DFT results

Compound & Symmetry & Theory & net magnetization [Bohr magnetons per atom] \\
\hline
Hf₂AsTe₂ & R3̄m & r2SCAN+rVV10 & 0.0 \\